We ran HSE06@PBE on a 2D sheet of tungsten(IV) selenide (WSe2) (+1% in-plane biaxial strain) and found that its VBM depth below vacuum is 5.3 eV. We ran HSE06@PBE on a 2D sheet of molybdenum(IV) telluride (MoTe2) (uniaxial ΔL/L0 = -1.6% along the in-plane direction orthogonal to a shortest lattice vector) and found that its VBM depth below vacuum is 4.9 eV. When a 2D sheet of moly disulfide (MoS2) is calculated with HSE06, the VBM depth below vacuum is 6.4 eV. We ran r2SCAN on a sheet of VReSe2S2 (+1% uniaxial strain in its plane, at right angles to a shortest lattice vector) (remark: doubtful) and found that its VBM depth below vacuum is 5.5 eV. We ran PBEsol on a 2D sheet of WMoS4 and found that its VBM depth below vacuum is 5.9 eV. When a sheet of MoS3 (+0.5% biaxial strain in its plane) is calculated with HSE06, the VBM depth below vacuum is 6.6 eV. When a sheet of PbO (+2.4% uniaxial strain in its plane, at right angles to a shortest lattice vector, other dimensions held) is calculated with PBE, the VBM depth below vacuum is 4.7 eV. We ran PBEsol0 on a 2D sheet of Bi4SeS5 (remark: doubtful) and found that its VBM depth below vacuum is 7.3 eV. We ran rev-vdW-DF2 on a sheet of GeSb2Se4 (-2% uniaxial strain in its plane, at right angles to a shortest lattice vector) (remark: doubtful) and found that its VBM depth below vacuum is 5.0 eV. When a 2D sheet of PtSSe (+1% in-plane biaxial strain) is calculated with MS2 (remark: doubtful), the VBM depth below vacuum is 6.6 eV. When a 2D sheet of diantimony tritelluride (Sb2Te3) (+1.5% in-plane biaxial strain) is calculated with PBE, the VBM depth below vacuum is 5.2 eV. When a 2D sheet of HfZrS4 is calculated with HSE06, the VBM depth below vacuum is 6.9 eV. We ran PBEsol on a 2D sheet of copper monochloride (CuCl) and found that its VBM depth below vacuum is 5.4 eV. We ran HSE06 on a 2D sheet of tin(IV) oxide (SnO2) (uniaxial ΔL/L0 = +1% along the in-plane direction orthogonal to a shortest lattice vector) and found that its VBM depth below vacuum is 9.6 eV. When a 2D sheet of platinic oxide (PtO2) is calculated with r2SCAN, the VBM depth below vacuum is 7.3 eV. We ran WC on a 2D sheet of BiSbGa2Te6 (+1.5% in-plane biaxial strain) (remark: doubtful) and found that its VBM depth below vacuum is 5.1 eV. When a 2D sheet of Pd2TeSeS2 (-1% in-plane biaxial strain) is calculated with PBE (remark: doubtful), the VBM depth below vacuum is 5.2 eV. When a 2D sheet of Bi3SbTe6 (uniaxially strained by +2.4% along a shortest lattice vector, transverse dimensions unchanged) is calculated with HSE06@PBE, the VBM depth below vacuum is 5.6 eV. We ran PBE on a 2D sheet of platinum disulphide (PtS2) (+4% in-plane biaxial strain) and found that its VBM depth below vacuum is 6.3 eV. When a 2D sheet of Sb2SeTe2 is calculated with r2SCAN, the VBM depth below vacuum is 5.1 eV. We ran RPBE on a 2D sheet of GeSb2SeTe3 (-1.2% in-plane biaxial strain) (remark: doubtful) and found that its VBM depth below vacuum is 4.7 eV. When a 2D sheet of WMoSe4 (+4.5% in-plane biaxial strain) is calculated with PBE, the VBM depth below vacuum is 5.3 eV. We ran HSEsol on a sheet of BiSbSe3 (+2% biaxial strain in its plane) and found that its VBM depth below vacuum is 6.2 eV. When a 2D sheet of stannous selenide (SnSe) (+2% in-plane biaxial strain) is calculated with HSE06@PBE, the VBM depth below vacuum is 4.9 eV.